## ordered NaTa0.5Nb0.5S2 [No. 187]
r2SCAN meta-GGA results
formation energy: -1.4 eV/atom

## ScTeCl [No. 59]
r2SCANh results
formation energy: -1.9 eV/atom

## CeOs4P12 [Im-3]
DFT (PBEsol) results
formation energy: -0.7 eV/atom

## GaTlF4 [No. 15]
HSE06 hybrid DFT results
formation energy: -2.5 eV/atom

## ThAuN [No. 129]
r2SCAN meta-GGA results
formation energy: -1.4 eV/atom

## V2CN [R-3m]
r2SCAN meta-GGA results
formation energy: -0.9 eV/atom

## TaRbCl6 [No. 216]
r2SCAN+rVV10 results
formation energy: -1.9 eV/atom
expt.: TaRbCl6 (phase not stated): formation enthalpy = -1363.9 kJ/mol (single crystal, 298 K)

## Zr2Zn5Se4Cl10 [No. 3]
HSE06+D3 results
formation energy: -1.5 eV/atom

## AuBiO3 [No. 62]
r2SCAN meta-GGA results
formation energy: -0.7 eV/atom

## Hf3Zr3NiTe2 [P-62m]
r2SCAN meta-GGA results
formation energy: -0.6 eV/atom

## Ir2Y3Ge3 [No. 63]
r2SCAN meta-GGA results
formation energy: -1.0 eV/atom

## Zr4Li6S11 [No. 12]
r2SCAN meta-GGA results
formation energy: -1.7 eV/atom

## RbBaCO3F [No. 44]
r2SCAN meta-GGA results
formation energy: -2.6 eV/atom

## HgCs4TeF4 [No. 156]
rev-vdW-DF2 results
formation energy: -2.2 eV/atom

## CsAuCl3 [I4/mcm]
rev-vdW-DF2 results
formation energy: -1.2 eV/atom

## MgPdAl [Pnma]
DFT (PBE) results
formation energy: -0.6 eV/atom

## ordered In0.5Ga0.5Te [No. 160]
r2SCAN meta-GGA results
formation energy: -0.4 eV/atom

## SnCaBaS4 [No. 82]
vdW-DF-cx results
formation energy: -1.4 eV/atom

## PdHfGe [No. 216]
r2SCAN+rVV10 results
formation energy: -0.8 eV/atom

## phenakite-type BeP2N4
r2SCAN meta-GGA results
formation energy: -0.9 eV/atom

## TiK2OF4 [No. 99]
r2SCAN+rVV10 results
formation energy: -3.4 eV/atom

## CdTi2C MAX phase
r2SCAN+rVV10 results
formation energy: -0.6 eV/atom

## WSnO4 [No. 14]
r2SCAN+rVV10 results
formation energy: -2.0 eV/atom
expt.: WSnO4 (phase not stated): formation enthalpy = -1163 kJ/mol, or -2.009 eV/atom (298 K)

## PtCaH2 [No. 123]
r2SCAN meta-GGA results
formation energy: -0.7 eV/atom

## LiNaCO3 [No. 176]
HSE06+D3 results
formation energy: -1.9 eV/atom

## Ga2Li [No. 51]
r2SCAN meta-GGA results
formation energy: -0.3 eV/atom

## RhNaKH5 [No. 25]
r2SCAN meta-GGA results
formation energy: -0.3 eV/atom

## NbRbIF5 [No. 1]
r2SCAN meta-GGA results
formation energy: -2.9 eV/atom

## LuLiO2 [No. 166]
r2SCAN meta-GGA results
formation energy: -3.1 eV/atom

## CuHf4Ge [No. 97]
r2SCAN meta-GGA results
formation energy: -0.4 eV/atom

## BaIr2P2 [I4/mmm]
r2SCAN+rVV10 results
formation energy: -1.0 eV/atom

## Ru2Ge3 [No. 60]
r2SCAN+rVV10 results
formation energy: -0.3 eV/atom